First-principles data

| formula | case | method | remark | result |
|---|---|---|---|---|
| SiN/Mo(110) | - | rev-vdW-DF2 | - | q_ads (Bader) -1.09 e; adsorbate-induced work function change, one adsorbate per 1.12 nm² 0.03 eV; highest adsorbate normal-mode frequency (harmonic approximation) 618 cm-1 |
| Ru(Me-amd)2(CO) adsorbed on Ru(10-11) | Me-amd: N,N'-dimethylacetamidinate | rev-vdW-DF2 | - | q_ads (Bader) -0.90 e; adsorbate-induced work function change, one adsorbate per 1.59 nm² -1.35 eV; highest adsorbate normal-mode frequency (harmonic approximation) 3058 cm-1 |
| Ir(CH3C(O)CC(CH3)O)(CO)2 adsorbed on Ir(111) precovered with 5.6 CO per nm² | 1.61 nm² cell | rev-vdW-DF2 | - | q_ads (Bader) -0.10 e; ΔΦ (after minus before adsorption) -0.57 eV; highest adsorbate normal-mode frequency (harmonic approximation) 3055 cm-1 |
| trimethyl(pyrrolidino)silane adsorbed on TiN(111), with a full layer of O in the places of the next N, and H on one O in three | molecularly adsorbed at 1.08 per nm² | r²SCAN+rVV10 | an idealized termination; at best metastable, as a reacted form is lower in r2SCAN+rVV10 | adsorbate net charge from Bader analysis 0.04 e; change in surface work function due to the adsorbate 0.01 eV |
| adsorbed H atom on H-precovered Rh(111), precoverage 7.6 × 10¹⁴ cm⁻² | surface cell area 1.57 nm² | rev-vdW-DF2 | - | q_ads (Bader) -0.15 e; ΔΦ (after minus before adsorption) -0.01 eV; highest adsorbate normal-mode frequency (harmonic approximation) 1128 cm-1 |
| benzotriazole adsorbed on bare α-Al2O3(0001) | coverage 0.73 per nm², intact | r²SCAN+rVV10 | - | adsorbate net charge from Bader analysis -0.04 e; ΔE_vac on adsorption -0.38 eV |
| C2 adsorbed on the (110) facet of Mo5Si3 with Si as the terminating layer | - | rev-vdW-DF2 | - | q_ads (Bader) -1.75 e; adsorbate-induced work function change, one adsorbate per 1.01 nm² 0.04 eV; highest adsorbate normal-mode frequency (harmonic approximation) 1412 cm-1 |
| iPrOH adsorbed on α-cristobalite SiO2(101) with 4.9 Si-CH3 per nm² | molecularly adsorbed at 0.61 per nm² | r²SCAN+rVV10 | - | adsorbate net charge from Bader analysis -0.01 e; ΔE_vac on adsorption -0.02 eV |
| TMIn precursor adsorbed on a bare (10-10)-oriented AlN substrate | molecularly adsorbed at 1.08 per nm² | r²SCAN+rVV10 | partly dissociated, with a bond stretched by over 18%; at best metastable, as a reacted form is lower in r2SCAN+rVV10 | adsorbate net charge from Bader analysis -0.32 e; ΔE_vac on adsorption -0.42 eV |
| Ta(NMe2)5 adsorbed on fluorinated monoclinic HfO2(001), with 7.6 bridging F per nm² | molecularly adsorbed at 0.95 per nm² | r²SCAN+rVV10 | one of several forms of this termination; the surface is metastable, as it has a lower form | adsorbate net charge from Bader analysis 0.18 e; ΔE_vac on adsorption -1.30 eV |
| CHCHCHCCO/Cu(111) | - | rev-vdW-DF2 | - | q_ads (Bader) -0.80 e; adsorbate-induced work function change, one adsorbate per 0.9 nm² -0.44 eV; highest adsorbate normal-mode frequency (harmonic approximation) 3036 cm-1 |
| Ti(N(CH3)2)2Cl adsorbed on Al-terminated γ-TiAl(110) | - | rev-vdW-DF2 | - | q_ads (Bader) -0.79 e; adsorbate-induced work function change, one adsorbate per 1.37 nm² -0.50 eV; highest adsorbate normal-mode frequency (harmonic approximation) 3003 cm-1 |
| adsorbed CO2 on Si(111):H with every surface Si site bearing one H | molecularly adsorbed at 0.87 per nm² | r²SCAN+rVV10 | - | adsorbate net charge from Bader analysis -0.02 e; ΔE_vac on adsorption 0.00 eV |
| Pt(CH2)(CH3)(CO)2 adsorbed on Si-terminated PtSi(011) (axes b < a < c) | - | rev-vdW-DF2 | - | q_ads (Bader) -0.94 e; adsorbate-induced work function change, one adsorbate per 1.58 nm² -0.18 eV; highest adsorbate normal-mode frequency (harmonic approximation) 3056 cm-1 |
| NH2 adsorption complex on an isolated two-dimensional WS2 single layer | molecularly adsorbed at 0.72 per nm² | r²SCAN+rVV10 | - | adsorbate net charge from Bader analysis -0.02 e; ΔE_vac on adsorption -0.15 eV; absolute Hirshfeld spin moment of the adsorbate 0.92 Bohr magnetons |
| SiIN(CH3)2(ads) on TiSi2(021) (C49 structure, Si termination, a < c < b) | - | rev-vdW-DF2 | - | q_ads (Bader) -0.44 e; adsorbate-induced work function change, one adsorbate per 1.36 nm² -0.53 eV; highest adsorbate normal-mode frequency (harmonic approximation) 3020 cm-1 |
| (benzene)(1,3-cyclohexadiene)ruthenium adsorbed on Si0.5Ge0.5(100)-(2×1), with one H on each dimer atom | molecularly adsorbed at 0.82 per nm² | r²SCAN+rVV10 | one random arrangement of the alloy; at best metastable, as a reacted form is lower in r2SCAN+rVV10 | adsorbate net charge from Bader analysis 0.00 e; ΔE_vac on adsorption -0.23 eV |
| MoN(CO) on Mo/N-terminated β-Mo2N(001) | - | rev-vdW-DF2 | - | q_ads (Bader) -0.92 e; adsorbate-induced work function change, one adsorbate per 1.08 nm² 0.37 eV; highest adsorbate normal-mode frequency (harmonic approximation) 1564 cm-1 |
| Si2H6 on an a-InGaZnO4 surface with an OH density of 6.9 nm⁻² | molecularly adsorbed at 0.86 per nm² | r²SCAN+rVV10 | one small patch, and a learned potential made the glass; the surface is metastable, as it has a lower form; at best metastable, as a reacted form is lower in r2SCAN+rVV10; some Bader basins are ill defined | adsorbate net charge from Bader analysis 0.02 e |